Relaxed structures from a DFT study of Co substituting for Ti at the (131) twin boundary in C54 TiSi2

They can include metastable forms and reference structures, such as a clean host or a free molecule. Learned potentials proposed many of the starting structures, and made any amorphous part.

A bicrystal and its third vector (CoSi96Ti47), relaxed in r2SCAN:
144
Lattice="6.2637 7.4844 -0.0089 -3.5063 7.4844 -0.0039 -0.0139 -0.0209 27.4681" pbc="T T T"
Ti 1.402 2.967 0.413
Si 0.339 5.361 0.412
Si -0.902 8.065 0.445
Si 3.983 8.064 0.447
Ti 2.781 10.45 0.411
Si 1.718 12.843 0.399
Si 0.209 0.78 0.936
Si 1.587 8.264 0.935
Ti -2.14 5.875 0.976
Ti 2.744 5.873 0.964
Si -1.057 3.399 1.134
Si 0.323 10.879 1.12
Ti 0.247 6.976 2.638
Ti 5.134 6.975 2.629
Si 1.449 4.508 2.74
Si -0.925 9.435 2.671
Si 3.96 9.433 2.672
Si 2.828 11.989 2.735
Ti 0.146 2.379 3.248
Si -1.001 4.833 3.246
Si 3.886 4.833 3.234
Ti 1.526 9.862 3.234
Si -2.2 7.371 3.312
Si 2.686 7.369 3.299
Ti 2.596 3.521 4.992
Si 1.418 5.994 4.971
Si 0.267 8.523 5.012
Si 5.153 8.52 5.019
Ti 3.976 11 4.995
Si 2.799 13.475 4.969
Ti 3.862 6.382 5.542
Si -2.177 8.862 5.516
Si 2.707 8.853 5.514
Si 0.155 3.906 5.591
Ti -1.026 6.39 5.56
Si 1.533 11.384 5.57
Si -1.118 2.501 7.235
Si 0.255 9.985 7.223
Si -2.288 5.036 7.317
Si 2.593 5.045 7.3
Ti -3.448 7.505 7.257
Ti 1.43 7.517 7.272
Si 0.153 5.387 7.827
Ti 2.697 10.378 7.834
Si 1.53 12.866 7.803
Ti 1.322 2.906 7.85
Si -1.011 7.909 7.879
Si 3.874 7.897 7.867
Ti -1.123 4.024 9.549
Si -2.28 6.503 9.534
Si 2.589 6.511 9.524
Ti 0.248 11.515 9.532
Si 0.037 1.541 9.575
Si 1.42 9.037 9.587
Si 1.312 4.425 10.134
Si -1.025 9.389 10.098
Si 3.862 9.382 10.053
Si 2.701 11.902 10.133
Ti 0.149 6.911 10.229
Ti 5.036 6.886 10.167
Si 0.051 3.08 11.841
Ti -2.242 8.016 11.838
Ti 2.644 8.043 11.842
Si 1.396 10.54 11.764
Si -1.151 5.539 11.959
Si 3.742 5.592 11.974
Si 5.092 8.503 12.219
Si 1.324 5.81 12.342
Si 2.707 13.278 12.339
Ti 2.488 3.409 12.443
Ti 3.815 10.877 12.423
Si 0.207 8.578 12.582
Si 1.144 1.961 14.115
Si 2.217 9.403 14.075
Ti 1.323 11.966 14.123
Ti -0.016 4.494 14.165
Si 3.57 6.947 14.151
Si -1.256 7.082 14.173
Ti 4.864 9.087 14.71
Si 2.484 14.178 14.694
Si 1.134 6.687 14.752
Si 2.432 4.017 14.896
Si 3.782 11.502 14.877
Co 0.021 9.114 14.985
Si -1.225 5.536 16.352
Si 3.667 5.507 16.398
Ti -2.415 7.945 16.403
Ti 2.486 7.956 16.423
Si -0.065 2.936 16.453
Si 1.29 10.402 16.482
Si 3.745 10.108 16.943
Ti 2.59 12.567 16.949
Ti 1.215 5.077 16.964
Si 0.037 7.588 17.05
Si 4.928 7.579 17.046
Si -1.148 10.063 17.009
Si -0.069 1.456 18.726
Ti -1.238 3.933 18.728
Si 1.31 8.955 18.695
Ti 0.14 11.41 18.715
Si -2.419 6.404 18.753
Si 2.471 6.406 18.756
Si 4.914 6.073 19.249
Si 1.203 3.548 19.311
Si 0.028 6.075 19.259
Ti -1.134 8.542 19.285
Ti 3.754 8.551 19.275
Si 2.583 11.031 19.307
Si 2.477 4.947 20.956
Ti 1.3 7.419 21.017
Ti 6.185 7.416 21.007
Si 0.135 9.893 21.036
Si 5.023 9.891 21.04
Si 3.858 12.431 20.956
Si 1.202 2.061 21.55
Si 2.581 9.55 21.54
Ti 0.037 4.548 21.581
Si -1.142 7.024 21.621
Si 3.743 7.027 21.608
Ti 1.416 12.032 21.567
Ti 2.476 3.419 23.271
Si 1.323 5.903 23.302
Si 0.129 8.423 23.272
Si 5.014 8.423 23.271
Ti 3.856 10.901 23.27
Si 2.703 13.388 23.3
Si -1.11 5.545 23.814
Si 3.775 5.547 23.801
Si 0.032 3.029 23.878
Ti -2.307 8.042 23.897
Ti 2.577 8.043 23.896
Si 1.41 10.514 23.862
Si 1.3 4.337 25.578
Si 2.678 11.821 25.578
Ti 0.081 6.868 25.661
Ti 4.966 6.867 25.65
Si -1.023 9.33 25.709
Si 3.861 9.329 25.71
Si -2.373 6.394 25.944
Si 2.513 6.395 25.933
Si 1.389 9.127 26.036
Si 0.009 1.643 26.052
Ti -1.125 4.019 26.132
Ti 0.254 11.504 26.12

A bicrystal and its third vector (CoSi48Ti23), relaxed in r2SCAN:
72
Lattice="4.885 0 -0.0005 1.3787 7.4843 -0.011 -0.0029 -0.0398 27.464" pbc="T T T"
Ti 1.404 2.963 0.414
Si 5.227 5.358 0.405
Si 2.606 0.577 0.45
Si 0.21 0.778 0.941
Ti 2.747 5.871 0.97
Si 3.831 3.394 1.125
Ti 5.136 6.972 2.635
Si 2.583 1.948 2.675
Si 1.451 4.503 2.741
Ti 5.033 2.375 3.241
Si 3.888 4.831 3.241
Si 2.688 7.365 3.303
Si 3.779 1.03 5.018
Ti 2.6 3.514 4.998
Si 1.423 5.987 4.974
Si 1.333 1.372 5.526
Si 5.043 3.898 5.585
Ti 3.864 6.384 5.555
Si 3.769 2.5 7.24
Ti 0.06 0.022 7.268
Si 2.6 5.037 7.309
Si 5.043 5.381 7.821
Si 2.502 0.414 7.879
Ti 1.325 2.896 7.851
Ti 3.762 4.023 9.547
Si 2.597 6.502 9.519
Si 4.935 1.548 9.595
Si 2.5 1.899 10.099
Si 1.319 4.425 10.14
Ti 5.037 6.903 10.228
Ti 1.257 0.517 11.807
Si 4.91 3.036 11.766
Si 3.734 5.531 11.96
Si 1.322 5.805 12.38
Ti 2.459 3.375 12.481
Si 3.698 1.067 12.563
Si 0.879 1.827 14.062
Ti 4.878 4.437 14.143
Si 3.551 7.18 14.142
Si 5.951 6.702 14.757
Si 2.448 3.919 14.918
Co 3.59 1.587 14.981
Si 3.688 5.513 16.323
Ti 1.113 0.423 16.441
Si 4.843 2.869 16.469
Ti 1.24 5.049 16.933
Si 2.4 2.539 16.994
Si 3.558 0.082 17.06
Si 4.838 1.43 18.707
Ti 3.677 3.891 18.702
Si 2.494 6.363 18.735
Si 4.942 6.033 19.244
Ti 2.396 1.02 19.284
Si 1.233 3.509 19.302
Si 3.665 2.368 21.035
Si 2.504 4.903 20.954
Ti 6.209 7.375 21.002
Si 1.226 2.023 21.541
Ti 4.948 4.507 21.563
Si 3.767 6.982 21.603
Si 3.658 0.898 23.268
Ti 2.499 3.376 23.267
Si 1.345 5.86 23.297
Si 3.796 5.502 23.8
Ti 1.221 0.517 23.895
Si 4.939 2.988 23.865
Si 1.322 4.297 25.573
Ti 4.987 6.826 25.646
Si 2.506 1.806 25.707
Si 2.534 6.353 25.935
Si 4.917 1.601 26.04
Ti 3.782 3.979 26.119
